First-principles data

According to PET-OMAD-S+D3(BJ) (machine-learned potential), InAl4As4Sb in R3m has a bulk modulus of 64 GPa. According to SevenNet-0 (machine-learned potential), Li3Hg2In3Se6S2 in P1 has a bulk modulus of 32 GPa. At the DFT (PBEsol) level, Au2Pd6Zr in C2/m, No. 12 shows a bulk modulus of 192 GPa. At the DFT (PBEsol) level, Ag3Ni5 in Cmmm, No. 65 shows a bulk modulus of 174 GPa. At the DFT (PBEsol) level, Al3As2Ga2Sb3 in R3m, No. 160 shows a bulk modulus of 58 GPa. According to PET-MAD-S 1.6 (machine-learned potential), PtAg3 in P-6m2 has a bulk modulus of 119 GPa. At the DFT (PBEsol) level, CdZn4S3Te2 in Imm2 shows a bulk modulus of 62 GPa. According to PET-OMat-S (machine-learned potential), Fe5Ni3PdPt in Amm2, No. 38 has a bulk modulus of 158 GPa. At the PET-OMat-S (machine-learned potential) level, MgY2CoC in P4/mmm shows a bulk modulus of 90 GPa. According to DFT (r2SCAN), AsLa4PTe2 in Pmm2, No. 25 has a bulk modulus of 64 GPa. At the DFT (PBEsol) level, Sc2Pd3Sn2 in R3m shows a bulk modulus of 121 GPa. Experiment gives SZn (F-43m) a bulk modulus of 77 GPa (zincblende, low-temperature limit). At the DFT (PBEsol) level, zincblende SZn in F-43m, No. 216 shows a bulk modulus of 79 GPa. According to DFT (PBEsol), Nb2Pt in I4/mcm, No. 140 has a bulk modulus of 228 GPa. At the SevenNet-l3i5 (machine-learned potential) level, AgAu5In4Sb4 in P-1, No. 2 shows a bulk modulus of 57 GPa. At the DFT (PBEsol) level, Hf4C2AsTe in P-6m2 shows a bulk modulus of 169 GPa. At the DFT (PBEsol) level, CoGeMgRu in F-43m, No. 216 shows a bulk modulus of 182 GPa. At the SevenNet-0 (machine-learned potential) level, double perovskite Ca2CoO6Te shows a bulk modulus of 125 GPa. According to MACE-MPA-0 (machine-learned potential), Y4Ag4Se3STe4 in Cm has a bulk modulus of 51 GPa. At the rVV10 level, Se4SnZr in Pmn2_1, No. 31 shows a bulk modulus of 34 GPa. At the PET-OMat-S (machine-learned potential) level, Bi5In2Ni4Sn in P-42m, No. 111 shows a bulk modulus of 70 GPa. According to PET-OMat-S (machine-learned potential), Hf2In5Zn2Zr2 in Pm, No. 6 has a bulk modulus of 88 GPa. At the PET-OMat-S (machine-learned potential) level, Mg3Y2Au2 in Cmmm shows a bulk modulus of 51 GPa. At the hybrid DFT (HSE06) level, Ga2SeSi in I-42d, No. 122 shows a bulk modulus of 62 GPa. According to PET-OMat-S+D3(BJ) (machine-learned potential), HfPdGe in Pnma has a bulk modulus of 165 GPa. At the PET-OMat-S (machine-learned potential) level, Co4Fe5Ge in C2/m, No. 12 shows a bulk modulus of 178 GPa. According to DFT (PBEsol), rocksalt PoSr has a bulk modulus of 32 GPa. At the DFT (r2SCAN) level, BaCa2N4SrZn2 in Amm2, No. 38 shows a bulk modulus of 71 GPa. According to DFT (PBEsol), CaCu2Ge in P63/mmc has a bulk modulus of 66 GPa. At the PET-OMAD-S+D3(BJ) (machine-learned potential) level, AgScSeSrTe2 in Cmcm, No. 63 shows a bulk modulus of 53 GPa. At the DFT (PBEsol) level, BiCaFe2O6 in R3, No. 146 (remark: doubtful) shows a bulk modulus of 146 GPa. At the PET-MAD-S 1.6 (machine-learned potential) level, AlInV16 in C2/m, No. 12 shows a bulk modulus of 147 GPa. According to DFT (PBEsol), Ge3Ni4Pd4Sn in Fmm2, No. 42 has a bulk modulus of 176 GPa.